Computed values

When a Ga atom (bonded to 5 O; 3.86 Å from the defect) at an O vacancy (charge 0; the missing O was bonded to 1 In and 2 Ga; nearest metals Ga at 1.6 Å, Ga at 1.8 Å, In at 2.5 Å, Ga at 3.0 Å and Zn at 3.2 Å) in amorphous In-Ga-Zn oxide (In:Ga:Zn = 1:3:2) is calculated with DFT (r2SCAN) (remark: not checked against measurements; a learned potential made the glass; with the core hole its sign may differ), the initial-state ΔBE(Ga 1s) vs. the Ga mean in the defect-free film is 0.21 eV and the initial-state contribution to the Ga 1s binding energy shift, referenced to the same atom with no defect present is 0.16 eV.
We ran DFT (r2SCAN) on a Ga atom (bonded to 5 O; 3.91 Å from the defect) at an O vacancy (charge 0; the missing O was bonded to 3 Ga; nearest metals Ga at 1.5 Å, Ga at 1.6 Å, Ga at 2.6 Å, Ga at 3.5 Å and Zn at 3.5 Å) in amorphous In-Ga-Zn oxide (In:Ga:Zn = 1:4:1) (remark: not checked against measurements; a learned potential made the glass; with the core hole its sign may differ) and found that its initial-state ΔBE(Ga 1s) vs. the Ga mean in the defect-free film is 0.14 eV and its initial-state contribution to the Ga 1s binding energy shift, referenced to the same atom with no defect present is -0.21 eV.
When a Ga atom (with a share of the trapped electrons; neighbours O at 1.86, 1.86 and 1.91 Å; nearest metal Ga at 2.40 Å; 1.43 Å from the defect) at an O vacancy (charge 0; the missing O was bonded to 3 Ga; nearest metals Ga at 1.4 Å, Ga at 1.6 Å, Ga at 2.6 Å, Ga at 3.3 Å and Ga at 3.3 Å) in gallium zinc oxide (amorphous, 5 Ga per 1 Zn) is calculated with DFT (r2SCAN) (remark: not checked against measurements; a learned potential made the glass; includes a lasting rearrangement of the glass; with the core hole its sign may differ), the initial-state ΔBE(Ga 1s) vs. the Ga mean in the defect-free film is 0.11 eV and the initial-state contribution to the Ga 1s binding energy shift, referenced to the same atom with no defect present is -0.02 eV.
We ran DFT (r2SCAN) on a Ga atom (bonded to 4 O; 2.71 Å from the defect) at interstitial H (charge -1; as H on metal; nearest metals Ga at 1.6 Å, Zn at 1.7 Å, Zn at 2.7 Å, Ga at 2.7 Å and Ga at 3.2 Å) in amorphous Ga-Zn oxide (Ga:Zn = 1:1) (remark: not checked against measurements; a learned potential made the glass; usually not the lowest form at this charge; includes a lasting rearrangement of the glass; without the cell's charged background, about 0.2 eV higher per unit of positive charge; with the core hole its sign may differ) and found that its initial-state ΔBE(Ga 1s) vs. the Ga mean in the defect-free film is -0.12 eV and its initial-state contribution to the Ga 1s binding energy shift, referenced to the same atom with no defect present is -0.64 eV.
We ran DFT (r2SCAN) on a Ga atom (bonded to 4 O; 3.44 Å from the defect) at an O vacancy holding one H (charge -1; as H on metal; the missing O was bonded to 1 In and 2 Ga; nearest metals Ga at 1.7 Å, Ga at 2.1 Å, Ga at 2.5 Å, In at 3.2 Å and In at 3.4 Å) in non-crystalline In–Ga–Zn oxide with [In]:[Ga]:[Zn] = 1:2:1 (remark: not checked against measurements; a learned potential made the glass; metals trap two of the electrons, and in HSE06 such forms are almost never as stable as charge +1; includes a lasting rearrangement of the glass; without the cell's charged background, about 0.2 eV higher per unit of positive charge; with the core hole its sign may differ) and found that its initial-state ΔBE(Ga 1s) vs. the Ga mean in the defect-free film is 0.18 eV and its initial-state contribution to the Ga 1s binding energy shift, referenced to the same atom with no defect present is -0.07 eV.
We ran DFT (r2SCAN) on a Ga atom (bonded to 4 O; 3.21 Å from the defect) at interstitial H (charge -1; as a hydroxyl; nearest metals Ga at 2.7 Å, Ga at 2.7 Å, In at 2.8 Å, In at 2.8 Å and Ga at 3.2 Å) in indium gallium oxide (amorphous, 3 In per 1 Ga) (remark: not checked against measurements; a learned potential made the glass; metals trap two of the electrons, and in HSE06 such forms are almost never as stable as charge +1; includes a lasting rearrangement of the glass; without the cell's charged background, about 0.2 eV higher per unit of positive charge; with the core hole its sign may differ) and found that its initial-state ΔBE(Ga 1s) vs. the Ga mean in the defect-free film is -0.04 eV and its initial-state contribution to the Ga 1s binding energy shift, referenced to the same atom with no defect present is -0.01 eV.
When a Ga atom (bonded to 4 O; 3.67 Å from the defect) at an O vacancy holding one H (charge +1; as H on metal; the missing O was bonded to 2 In and 2 Zn; nearest metals Zn at 2.0 Å, In at 2.3 Å, In at 2.3 Å, Zn at 3.0 Å and Zn at 3.1 Å) in amorphous In-Ga-Zn oxide (In:Ga:Zn = 2:1:3) is calculated with DFT (r2SCAN) (remark: not checked against measurements; a learned potential made the glass; without the cell's charged background, about 0.2 eV higher per unit of positive charge; with the core hole its sign may differ), the initial-state ΔBE(Ga 1s) vs. the Ga mean in the defect-free film is -0.02 eV and the initial-state contribution to the Ga 1s binding energy shift, referenced to the same atom with no defect present is 0.08 eV.
When a Ga atom (bonded to 5 O; 3.96 Å from the defect) at an O vacancy (charge +2; the missing O was bonded to 4 Zn; nearest metals Zn at 2.2 Å, Zn at 2.6 Å, Zn at 2.8 Å, Ga at 3.1 Å and Zn at 3.3 Å) in gallium zinc oxide (amorphous, 1 Ga per 2 Zn) is calculated with DFT (r2SCAN) (remark: not checked against measurements; a learned potential made the glass; includes a lasting rearrangement of the glass; without the cell's charged background, about 0.2 eV higher per unit of positive charge; with the core hole its sign may differ), the initial-state ΔBE(Ga 1s) vs. the Ga mean in the defect-free film is 0.10 eV and the initial-state contribution to the Ga 1s binding energy shift, referenced to the same atom with no defect present is 0.33 eV.
We ran DFT (r2SCAN) on a Ga atom (bonded to 4 O; 2.46 Å from the defect) at interstitial H (charge +1; as a hydroxyl; nearest metals Zn at 2.3 Å, Ga at 2.5 Å, Ga at 2.6 Å, Zn at 2.7 Å and Ga at 3.1 Å) in non-crystalline In–Ga–Zn oxide with [In]:[Ga]:[Zn] = 1:3:6 (remark: not checked against measurements; a learned potential made the glass; without the cell's charged background, about 0.2 eV higher per unit of positive charge; with the core hole its sign may differ) and found that its initial-state ΔBE(Ga 1s) vs. the Ga mean in the defect-free film is 0.63 eV and its initial-state contribution to the Ga 1s binding energy shift, referenced to the same atom with no defect present is 0.61 eV.
When a Ga atom (bonded to 5 O; to 4 O without the defect; 2.52 Å from the defect) at interstitial H (charge -1; as a hydroxyl; nearest metals Ga at 2.3 Å, Zn at 2.4 Å, Ga at 2.5 Å, Ga at 2.5 Å and Zn at 2.7 Å) in gallium zinc oxide (amorphous, 2 Ga per 1 Zn) is calculated with DFT (r2SCAN) (remark: not checked against measurements; a learned potential made the glass; metals trap two of the electrons; includes a lasting rearrangement of the glass; without the cell's charged background, about 0.2 eV higher per unit of positive charge; with the core hole its sign may differ), the initial-state ΔBE(Ga 1s) vs. the Ga mean in the defect-free film is -0.20 eV and the initial-state contribution to the Ga 1s binding energy shift, referenced to the same atom with no defect present is 0.12 eV.
When a Ga atom (bonded to 5 O; 3.89 Å from the defect) at interstitial H (charge -1; as H on metal; nearest metals Ga at 1.5 Å, Ga at 2.5 Å, Ga at 2.8 Å, Ga at 3.2 Å and Ga at 3.4 Å) in amorphous Ga₂O₃ is calculated with DFT (r2SCAN) (remark: not checked against measurements; a learned potential made the glass; usually not the lowest form at this charge; without the cell's charged background, about 0.2 eV higher per unit of positive charge; with the core hole its sign may differ), the initial-state ΔBE(Ga 1s) vs. the Ga mean in the defect-free film is 0.12 eV and the initial-state contribution to the Ga 1s binding energy shift, referenced to the same atom with no defect present is -0.33 eV.
We ran DFT (r2SCAN) on a Ga atom (bonded to 4 O; to 5 O without the defect; 3.75 Å from the defect) at interstitial H (charge -1; as H on metal; nearest metals In at 1.8 Å, In at 2.1 Å, Zn at 3.0 Å, In at 3.1 Å and In at 3.4 Å) in non-crystalline In–Ga–Zn oxide with [In]:[Ga]:[Zn] = 4:1:1 (remark: not checked against measurements; a learned potential made the glass; usually not the lowest form at this charge; without the cell's charged background, about 0.2 eV higher per unit of positive charge; with the core hole its sign may differ) and found that its initial-state ΔBE(Ga 1s) vs. the Ga mean in the defect-free film is -0.04 eV and its initial-state contribution to the Ga 1s binding energy shift, referenced to the same atom with no defect present is 0.03 eV.
We ran DFT (r2SCAN) on a Ga atom (bonded to 5 O; 3.19 Å from the defect) at an O vacancy with one H 3.0 Å away (charge -1; as H on metal; the missing O was bonded to 3 Ga; the metals nearest to the vacant site are Ga at 1.4 Å, Ga at 1.7 Å, Ga at 2.2 Å, Ga at 3.5 Å and Ga at 3.5 Å) in amorphous In-Ga oxide (In:Ga = 1:5) (remark: not checked against measurements; a learned potential made the glass; metals trap two of the electrons, and in HSE06 such forms are almost never as stable as charge +1; includes a lasting rearrangement of the glass; without the cell's charged background, about 0.2 eV higher per unit of positive charge; with the core hole its sign may differ) and found that its initial-state ΔBE(Ga 1s) vs. the Ga mean in the defect-free film is -0.53 eV and its initial-state contribution to the Ga 1s binding energy shift, referenced to the same atom with no defect present is -0.04 eV.
We ran DFT (r2SCAN) on a Ga atom (with a share of the trapped electrons; neighbours O at 1.85, 1.93 and 1.96 Å; nearest metal Ga at 2.58 Å; 1.58 Å from the defect) at an O vacancy holding one H (charge -1; as H on metal; the missing O was bonded to 2 Ga and 1 Zn; nearest metals Ga at 1.4 Å, Ga at 1.6 Å, Zn at 1.7 Å, Zn at 3.2 Å and Zn at 3.3 Å) in amorphous Ga-Zn oxide (Ga:Zn = 1:5) (remark: not checked against measurements; a learned potential made the glass; it may ionize in a larger cell; metals trap two of the electrons, and in HSE06 such forms are almost never as stable as charge +1; without the cell's charged background, about 0.2 eV higher per unit of positive charge; with the core hole its sign may differ) and found that its initial-state ΔBE(Ga 1s) vs. the Ga mean in the defect-free film is -0.18 eV and its initial-state contribution to the Ga 1s binding energy shift, referenced to the same atom with no defect present is -0.21 eV.
When a Ga atom (bonded to 4 O; 2.32 Å from the defect) at an O vacancy (charge +2; the missing O was bonded to 1 In and 2 Ga; nearest metals In at 2.0 Å, Ga at 2.3 Å, Ga at 2.5 Å, Ga at 3.5 Å and Ga at 3.7 Å) in non-crystalline In–Ga–Zn oxide with [In]:[Ga]:[Zn] = 2:3:1 is calculated with DFT (r2SCAN) (remark: not checked against measurements; a learned potential made the glass; includes a lasting rearrangement of the glass; without the cell's charged background, about 0.2 eV higher per unit of positive charge; with the core hole its sign may differ), the initial-state ΔBE(Ga 1s) vs. the Ga mean in the defect-free film is -0.20 eV and the initial-state contribution to the Ga 1s binding energy shift, referenced to the same atom with no defect present is 0.01 eV.
When a Ga atom (bonded to 4 O; 3.08 Å from the defect) at interstitial H (charge +1; as a hydroxyl; nearest metals In at 2.7 Å, In at 2.8 Å, Zn at 2.9 Å, Zn at 2.9 Å and Ga at 3.1 Å) in non-crystalline In–Ga–Zn oxide with [In]:[Ga]:[Zn] = 1:1:2 is calculated with DFT (r2SCAN) (remark: not checked against measurements; a learned potential made the glass; without the cell's charged background, about 0.2 eV higher per unit of positive charge; with the core hole its sign may differ), the initial-state ΔBE(Ga 1s) vs. the Ga mean in the defect-free film is -0.10 eV and the initial-state contribution to the Ga 1s binding energy shift, referenced to the same atom with no defect present is 0.01 eV.
When a Ga atom (bonded to 4 O; 3.13 Å from the defect) at an O vacancy holding two H (charge 0; as two H on metals; the missing O was bonded to 1 In and 2 Ga; nearest metals Ga at 2.0 Å, Ga at 2.2 Å, In at 2.3 Å, Ga at 2.8 Å and Ga at 3.5 Å) in amorphous In-Ga oxide (In:Ga = 1:2) is calculated with DFT (r2SCAN) (remark: not checked against measurements; a learned potential made the glass; with the core hole its sign may differ), the initial-state ΔBE(Ga 1s) vs. the Ga mean in the defect-free film is -0.24 eV and the initial-state contribution to the Ga 1s binding energy shift, referenced to the same atom with no defect present is 0.01 eV.
When a Ga atom (bonded to 5 O; to 6 O without the defect; 2.24 Å from the defect) at an O vacancy holding two H (charge +2; as one H on metal and a hydroxyl; the missing O was bonded to 1 In and 2 Ga; nearest metals Ga at 1.9 Å, Ga at 2.2 Å, In at 2.8 Å, In at 3.4 Å and In at 3.5 Å) in amorphous In-Ga-Zn oxide (In:Ga:Zn = 3:1:1) is calculated with DFT (r2SCAN) (remark: not checked against measurements; a learned potential made the glass; without the cell's charged background, about 0.2 eV higher per unit of positive charge; with the core hole its sign may differ), the initial-state ΔBE(Ga 1s) vs. the Ga mean in the defect-free film is 0.10 eV and the initial-state contribution to the Ga 1s binding energy shift, referenced to the same atom with no defect present is 0.42 eV.
When a Ga atom (bonded to 4 O; to 5 O without the defect; 2.88 Å from the defect) at interstitial H (charge +1; as a hydroxyl; nearest metals Zn at 2.5 Å, In at 2.6 Å, Zn at 2.7 Å, Ga at 2.9 Å and Zn at 2.9 Å) in non-crystalline In–Ga–Zn oxide with [In]:[Ga]:[Zn] = 2:1:1 is calculated with DFT (r2SCAN) (remark: not checked against measurements; a learned potential made the glass; includes a lasting rearrangement of the glass; without the cell's charged background, about 0.2 eV higher per unit of positive charge; with the core hole its sign may differ), the initial-state ΔBE(Ga 1s) vs. the Ga mean in the defect-free film is -0.14 eV and the initial-state contribution to the Ga 1s binding energy shift, referenced to the same atom with no defect present is 0.10 eV.
When a Ga atom (neighbours O at 1.84, 1.84 and 1.88 Å; H at 1.65 Å; nearest metal In at 3.18 Å; 1.65 Å from the defect) at an O vacancy holding two H (charge 0; as two H on metals; the missing O was bonded to 2 In, 1 Ga and 1 Zn; nearest metals Zn at 1.7 Å, Ga at 2.0 Å, In at 2.8 Å, In at 2.8 Å and In at 3.2 Å) in non-crystalline In–Ga–Zn oxide with [In]:[Ga]:[Zn] = 3:2:1 is calculated with DFT (r2SCAN) (remark: not checked against measurements; a learned potential made the glass; includes a lasting rearrangement of the glass; with the core hole its sign may differ), the initial-state ΔBE(Ga 1s) vs. the Ga mean in the defect-free film is 0.22 eV and the initial-state contribution to the Ga 1s binding energy shift, referenced to the same atom with no defect present is 0.21 eV.
We ran DFT (r2SCAN) on a Ga atom (bonded to 4 O; 3.13 Å from the defect) at interstitial H (charge -1; as H on metal; nearest metals In at 1.9 Å, In at 2.1 Å, Zn at 2.7 Å, Zn at 2.9 Å and In at 3.1 Å) in non-crystalline In–Ga–Zn oxide with [In]:[Ga]:[Zn] = 5:1:6 (remark: not checked against measurements; a learned potential made the glass; usually not the lowest form at this charge; without the cell's charged background, about 0.2 eV higher per unit of positive charge; with the core hole its sign may differ) and found that its initial-state ΔBE(Ga 1s) vs. the Ga mean in the defect-free film is 0.24 eV and its initial-state contribution to the Ga 1s binding energy shift, referenced to the same atom with no defect present is -0.05 eV.
We ran DFT (r2SCAN) on a Ga atom (bonded to 4 O; 2.94 Å from the defect) at an O vacancy holding one H (charge -1; as H on metal; the missing O was bonded to 1 In, 1 Ga and 1 Zn; nearest metals Zn at 1.7 Å, In at 1.9 Å, Ga at 2.3 Å, Ga at 2.6 Å and Ga at 3.1 Å) in amorphous InGaZnO₄ (remark: not checked against measurements; a learned potential made the glass; it may ionize in a larger cell; metals trap two of the electrons, and in HSE06 such forms are almost never as stable as charge +1; without the cell's charged background, about 0.2 eV higher per unit of positive charge; with the core hole its sign may differ) and found that its initial-state ΔBE(Ga 1s) vs. the Ga mean in the defect-free film is -0.01 eV and its initial-state contribution to the Ga 1s binding energy shift, referenced to the same atom with no defect present is 0.13 eV.